1. 4H-SiC, Ti_Si defect, 4H structure, k site of the Si sublattice, charge state 0, n_def = 1e20 cm⁻³, isotropic average: PBEsol (partly with r2SCAN force constants) + T-matrix and Boltzmann transport (remark: the same calculation in r2SCAN missed its lab check; from a small supercell, whose images affect the defect strongly) lattice thermal conductivity κ_L at 200 K 391 W/m-K, lattice thermal conductivity κ_L at 400 K 161 W/m-K, lattice thermal conductivity κ_L at 600 K 106 W/m-K